Computed values

Crystal & Space group & Theory & Result \\
\hline
TiPaCr2O8 & I-4m2, No. 119 & r²SCAN+U & me* (DOS) 1.2 mₑ; effective conduction band density of states (300 K) 3.2e+19 cm⁻³; energy offset of the next same-spin conduction band 0.18 eV; E_CBM(opposite spin) − E_CBM 0.42 eV; effective hole mass 3.7 mₑ; hole density-of-states effective mass 2.5 mₑ \\
ScHfPd4 & C2/m & DFT-r2SCAN & EFG Vzz (Sc) 0.63 ×10²¹ V/m²; (Vxx − Vyy)/Vzz at the Sc site 0.42; magnitude of the Sc quadrupole coupling constant 3.34 MHz; highest ν_NQR(Sc) 0.702 MHz; EFG Vzz (Hf) -6.09 ×10²¹ V/m²; (Vxx − Vyy)/Vzz at the Hf site 0.24 \\